Computed values

| formula | system | theory | remark | k_B T² d ln k/dT for the reaction from the adsorbed state at 250 °C [eV] | common logarithm of the forward reaction rate coefficient (per second, from the adsorbed state) at 250 °C | log10(k_−1/s⁻¹) for the reverse step at 250 °C | log₁₀ of the forward reaction rate per surface site (s⁻¹) at 250 °C, back reaction ignored |
|---|---|---|---|---|---|---|---|
| methylated amorphous SiO2 with 2.8 × 10¹⁴ Si-CH3/cm² and 1.4 × 10¹⁴ OH/cm² (SiOCH model) | reaction O-H* + Ru(PhEt)(Et-chd) → O-Ru(PhEt)(Et-chd·H)* (Ru(PhEt)(Et-chd) = (1-ethyl-1,4-cyclohexadiene)(ethylbenzene)ruthenium) at a full inhibitor layer of butylphosphonic acid (bound by BuPO3H2 + OH* → PC4H10O3* + H2O; 0.7 per nm²), 1.45 nm² supercell, gas pressure 10 Pa | transition-state theory on rev-vdW-DF2//r2SCAN+rVV10 | not checked against measurements; one patch of a glass that a learned potential made; the slab may have a lower form; with estimated vibrations | 1.84 | -5.1 | 5.9 | -13.0 |